Computed values

Task: estimate the PET-MAD-S 1.6 (machine-learned potential) result for Ge$_4$Si$_3$ (R3m) (-2.4% biaxial strain parallel to (0001)).
Answer: energy relative to the unstrained cell 14.23 meV/atom and mean in-plane stress, positive in tension -4.569 GPa

Task: estimate the SevenNet-0 (machine-learned potential) result for Nb$_2$CrSe$_4$ (C2/m) (+2% [100] uniaxial strain).
Answer: energy relative to the unstrained cell 1.937 meV/atom and uniaxial stress, positive in tension 1.669 GPa

Q: What does r2SCAN meta-GGA give for half-Heusler TiPtSn (F-43m) (+3% biaxial strain in the (001) plane, other dimensions held)?
A: The energy relative to the unstrained cell is 32.12 meV/atom and the mean in-plane stress, positive in tension is 8.601 GPa.

Task: estimate the r2SCAN meta-GGA result for chalcopyrite cadmium germanium phosphide (+1.5% [100] uniaxial strain).
Answer: energy relative to the unstrained cell 1.140 meV/atom and uniaxial stress, positive in tension 1.132 GPa

Q: What does MS2 give for ordered Sn$_{0.125}$Si$_{0.875}$ (P-43m) (+1% biaxial (001) strain at constant perpendicular cell length)?
A: The energy relative to the unstrained cell is 2.770 meV/atom and the mean in-plane stress, positive in tension is 2.047 GPa.

Q: What does DFT (PBE) give for RhCo$_3$Si$_4$ (R3) (+1.6% biaxial strain parallel to (0001))?
A: The energy relative to the unstrained cell is 6.461 meV/atom and the mean in-plane stress, positive in tension is 5.673 GPa.

Task: estimate the MACE-MPA-0+D3(BJ) (machine-learned potential) result for lanthanum copper oxyselenide (P4/nmm) (-1% [100] uniaxial strain).
Answer: energy relative to the unstrained cell 0.654 meV/atom and uniaxial stress, positive in tension -1.209 GPa

Q: What does PET-OMat-S (machine-learned potential) give for FeCo$_3$Ni$_3$Ge (P4mm) (ε = -3.6% along [100], all other strain components zero)?
A: The energy relative to the unstrained cell is 9.768 meV/atom and the uniaxial stress, positive in tension is -7.611 GPa.

Q: What does DFT (PBE) give for GeSi$_2$N$_4$ (P2$_1$/m) (-0.5% biaxial strain parallel to (100))?
A: The energy relative to the unstrained cell is 0.810 meV/atom and the mean in-plane stress, positive in tension is -2.167 GPa.

Q: What does rigid-ion Morse (force field) give for Mg2Zn3O5 (Imm2) (+1% biaxial strain in the (010) plane)?
A: The energy relative to the unstrained cell is 1.550 meV/atom and the mean in-plane stress, positive in tension is 2.113 GPa.

Task: estimate the DFT (PBEsol) result for ThCr2Si2-type BaNi$_2$As$_2$ (+2% [001] uniaxial strain) (remark: doubtful: it includes the strain energy of another functional's geometry).
Answer: energy relative to the unstrained cell 2.057 meV/atom

Q: What does DFT (PBE) give for B2NP (R3m) (+2% biaxial strain in the (0001) plane)?
A: The energy relative to the unstrained cell is 10.59 meV/atom and the mean in-plane stress, positive in tension is 9.354 GPa.

Task: estimate the r2SCAN meta-GGA result for tetragonal InTe (I4/mcm) (+6.75% shear strain between [001] and [100]).
Answer: energy relative to the unstrained cell 6.413 meV/atom and shear stress 0.907 GPa

Task: estimate the PBE+D3(BJ) result for ordered TiNCl₀.₅Br₀.₅ (#25) (+0.75% biaxial strain in the (001) plane).
Answer: energy relative to the unstrained cell 1.387 meV/atom and mean in-plane stress, positive in tension 1.762 GPa

Task: estimate the DFT (PBE) result for CaCdZn$_{10}$ (P6/mmm) (+2.4% [11-20] uniaxial strain) (remark: doubtful).
Answer: energy relative to the unstrained cell 0.191 meV/atom

Q: What does PET-MAD-S 1.6 (machine-learned potential) give for NiAs-type PtSn (ε = -1.5% along [0001], all other strain components zero)?
A: The energy relative to the unstrained cell is 4.589 meV/atom and the uniaxial stress, positive in tension is -4.920 GPa.